LAK predicts that a neutral Si-on-C antisite (next to 3 Hf and 1 Si) in hexagonal HfSiC2 [P6_3mc] (32-atom host supercell, chemical potentials taken from the elemental phases) (remark: doubtful: it includes the strain energy of another functional's geometry) has an E_form of 5.74 eV.
DFT-PBE gives a neutral N-site vacancy (next to 4 Hf and 2 Ti) in tetragonal HfTiN2 (hafnium titanium nitride) [P4/mmm] (32-atom host supercell, chemical potentials taken from the elemental phases) an E_form of 3.30 eV.
DFT-PBEsol predicts that a neutral C-on-Al antisite in perovskite Ti3AlC (35-atom host supercell, chemical potentials taken from the elemental phases) has an E_form of 2.94 eV.
PET-MAD-S 1.6 (machine-learned potential) gives a neutral Si-on-Ge antisite in GeSi2 [P-3m1] (under +1% of biaxial strain in the (0001) plane ({111} on the underlying cubic axes), 24-atom cell, Si-rich) an E_form of 0.02 eV.